Q: What does PBEsol give for tetragonal SnCdCs2Cl6 in #123?
A: The lowest zone-center optical phonon frequency (negative if imaginary) is -37.83 cm^-1.

Q: What does PBEsol give for orthorhombic TaScBa2O6 in #25 (biaxially strained by -2% in the (010) plane)?
A: The lowest zone-center optical phonon frequency (negative if imaginary) is 87.10 cm^-1.

Q: What does PET-OMat-S (machine-learned potential) give for Rb5CuSe3 in P-62m?
A: The lowest zone-center optical phonon frequency (negative if imaginary) is 24.46 cm^-1.

Q: What does r2SCAN give for cubic Nb4GeC3 in #215?
A: The lowest zone-center optical phonon frequency (negative if imaginary) is 119.0 cm^-1.